When SrPdPt2O6 (Cmmm, #65) is calculated with r2SCAN, the electron effective mass is 2.40 electron masses. When CaCeN2 (R-3m) is calculated with r2SCAN, the electron effective mass is 8.90 electron masses. When K3Tl3MgBr8 (R-3m, #166) is calculated with r2SCAN+rVV10, the electron effective mass is 1.00 electron masses. When Na2Y3(TeO3)4Cl3 (C2/c) is calculated with r2SCAN, the electron effective mass is 1.60 electron masses. We ran r2SCAN on double perovskite Ba2LuNbO6 and found that its electron effective mass is 0.78 electron masses. When Na2AgSrF8 (P-1) is calculated with r2SCAN, the electron effective mass is 19.00 electron masses. We ran r2SCAN+U on CaLaMnCrO6 (Pc, #7) and found that its electron effective mass is 0.88 electron masses. When Ba6Rh2AsBr3 (C2/m, #12) is calculated with r2SCAN+rVV10, the electron effective mass is 1.50 electron masses. When Ba3As2P (P-62m) is calculated with r2SCAN+rVV10, the electron effective mass is 0.30 electron masses. We ran r2SCAN+rVV10 on SrAl2Se2S2 (Cccm, #66) and found that its electron effective mass is 0.64 electron masses. When CeCmV2O8 (I-4m2) is calculated with r2SCAN+U, the electron effective mass is 1.00 electron masses. We ran r2SCAN on Ag3ScF6 (P6322) and found that its electron effective mass is 0.61 electron masses.